DFT-PBEsol run on low-cristobalite SiO2(101) (single-silanol coverage: 4.9 nm⁻²), band of the umbrella of CH3 bonded to N (6 modes per cell) at the reacting site after the step Zn-O-H* + Hf(NMe2)4 → Zn-O-Hf(NMe2)3* + HNMe2 (earlier: ZnMe2 binds at O-H and loses Me as CH4, then H2O replaces the grafted group's Me with OH, releasing CH4), cell area 1.6 nm² (remark: such values missed their lab check in r2SCAN+rVV10; the product may have lower forms) finished: harmonic vibrational frequency (intensity-weighted average) = 1389 cm-1
r²SCAN+rVV10 run on clean Ru(0001) surface, band of the umbrella of CH3 bonded to N (2 modes per cell) at the reacting site before the step SiMe3* → SiMe2* + Me* (earlier: SiMe3(NMe2) dissociates at its bond to NMe2), cell area 1.0 nm² (remark: such values missed their lab check in r2SCAN+rVV10) finished: harmonic vibrational frequency (intensity-weighted average) = 1448 cm-1, ν̃_harm with H replaced by ²H = 1059 cm-1
PBEsol at r²SCAN's lattice run on ferroelectric orthorhombic HfO2, (Si_Hf–Si_Hf) defect complex, charge -2, C1 symmetry, local vibrational mode: the 3rd highest of 7 (remark: its lab check passed, but had no case like this) finished: harmonic vibrational frequency = 858 cm-1